Computed values

DFT-r2SCAN predicts that the W_Hf-Va_O complex in HZO (HfZrO4) (space group Pc, monoclinic) (polar o-phase, (001) planes stacked Hf/Zr/Hf/Zr, q = +2, O site with 2 × d(Hf–O) of 2.13–2.25 Å and 2 × d(Zr–O) of 2.13–2.26 Å) (remark: the ground state's spin is unsure) has a Bader charge on a single Hf atom at 3.0 Å from the defect centre of 2.61 e, a Bader charge on a single O atom at 3.0 Å from the defect centre of -1.32 e, an average partial charge from Bader analysis of 2 oxygen atoms 3.1 Å away from the defect center of -1.33 e, a Bader charge on a single O atom at 3.2 Å from the defect centre of -1.36 e, a Bader charge on a single O atom at 3.4 Å from the defect centre of -1.34 e and a Bader charge on a single O atom at 4.3 Å from the defect centre of -1.31 e.

HSE06 on r2SCAN geometries predicts that an O atom (of a hydroxyl; neighbours Zn at 1.85 Å (which has 4 O), Zn at 1.95 Å (3 O); H at 0.988 Å; 0.99 Å from the defect) at interstitial H (charge -1; as a hydroxyl; nearest metals Zn at 2.3 Å, Ga at 2.4 Å, Ga at 2.5 Å, Zn at 2.6 Å and Ga at 3.3 Å) in gallium zinc oxide (amorphous, 2 Ga per 1 Zn) (remark: such values missed their lab check; a learned potential made the glass; it may ionize in a larger cell; metals trap two of the electrons) has a ¹⁷O quadrupole coupling C_Q (eQV_zz/h) of 5.83 MHz and a ηQ of 0.67.

harmonic transition-state theory on rev-vdW-DF2 predicts that SiH3CH3(ads) → SiH2CH3(ads) + H(ads) on Ti5Si3(0001) with mixed Si/Ti termination (remark: this method missed its lab check on barriers; the program warned about an electronic state; it probably has a faster way to split) has a log10(kf/s⁻¹) at 200 °C of 9.0, a log10(kf/s⁻¹) at 300 °C of 9.7, a log10(kf/s⁻¹) at 400 °C of 10.3, a 300 °C reverse rate constant per site at unit coverages, log10(k/s⁻¹) of 0.5 and a log10 of the reaction probability per gas-surface collision at 300 °C of 0.0.

RPBE-D3//r2SCAN+rVV10 predicts that Pt(MeCp)Me3 adsorbed on bare GaN(10-10) (coverage 1.01 per nm², intact) (remark: not checked against measurements; partly dissociated, with a bond stretched by over 18%; at best metastable, as a reacted form is lower in r2SCAN+rVV10) has an adsorption energy E_ads (negative = exothermic) of -1.63 eV.

r2SCAN+rVV10 predicts that hafnium substituted for titanium at the head-to-tail 90° (101) domain boundary in tetragonal PbTiO3 (defect charge 0, position (0.5, 0.5, 0.5) in the cell of the nonpolar reference structure, wall area per defect 89 Å²) (remark: not checked against measurements; a lower bound) has an overall migration barrier of the domain wall past the defect in the easier direction of 0.171 eV, a highest overall energy barrier for domain-wall motion past the defect in the harder direction of 0.171 eV and a total barrier to moving the same area of domain wall with no defect present of 0.043 eV.

r2SCAN+rVV10 gives SiMe3Cl adsorbed on α-cristobalite SiO2(101) with 4.9 NH2 per nm² (coverage 0.61 per nm², intact) (remark: the surface is metastable, as it has a lower form) a net atoms-in-molecules (Bader) charge on the adsorbate of 0.00 e and a vacuum level shift ΔE_vac due to adsorption of 0.40 eV.

DD-r2SCAN + one-dimensional multiphonon theory with HSE06 coupling predicts that Au on Ti's site in tetragonal SrTiO3 (space group I4/mcm) (net spin 1 μB at charge 0 and 0 μB at charge -1) (remark: one charge is never the lowest (negative U); depends on the cell's size; may include a distortion of the host itself; such values missed their lab check badly, and real capture can be far faster) has a direct multiphonon-emission cross section for conduction-band electron capture at room temperature, q = 0 of 9.8e-16 cm².

r2SCAN+rVV10 gives one NO molecule in organosilicate glass (SiCOH) with one methyl group to each Si (modelled as Si22C22O33H66) (at one cell's bottleneck, centred 2.22 Å from the nearest atom of the undisturbed glass, closest contact O to H 2.39 Å, at the transition state) (remark: the glass is a bond-switching model; the search can miss sites where the gas takes an electron or reacts; the gas only turns or shifts at the saddle; the barrier is only a lower bound for its path; a lower path may be missing) a net charge of the molecule from Bader analysis of -0.03 e, a ratio of the molecule's spin magnetic moment to its gas-phase value of 0.97, a bond distance within the molecule of 1.166 Å, a maximum atomic displacement of the glass of 1.16 Å and a glass deformation energy E_def of 0.21 eV.